CaPtSc (Pnma, No. 62) by DFT-r2SCAN -> B_0 69 GPa
Al₂Co₃Mn (P-3m1, No. 164) by DFT-r2SCAN -> B_0 189 GPa
Cu₂Y₃ (P4/mbm, No. 127) by DFT-r2SCAN -> B_0 63 GPa
LaCu (Pnma) by DFT-r2SCAN -> B_0 53 GPa
hexagonal potassium fluorosilicate (P6₃mc, No. 186) by DFT-r2SCAN -> B_0 30 GPa
Al₃Mn₄V (P4/mmm, No. 123) by DFT-r2SCAN -> B_0 93 GPa
Ca₆Te₅ (C2/m, No. 12) by r2SCAN+rVV10 -> B_0 36 GPa
Co₄HfRh (F-43m, No. 216) by DFT-r2SCAN -> B_0 208 GPa
Ca2RhTaO6 (P21/c) by DFT-r2SCAN -> B_0 188 GPa
chalcopyrite copper aluminum telluride by r2SCAN+rVV10 -> B_0 59 GPa
AlNi₁₂Si₃ (P4/mmm, No. 123) by DFT-r2SCAN -> B_0 230 GPa
BaF₃ (Pmmn, No. 59) by DFT-r2SCAN -> B_0 59 GPa